With HSE06, we obtain for Mo migration by the interstitial mechanism in TiO2 (I41/amd) (anatase, charge +6) a 3D migration barrier of 2.67 eV.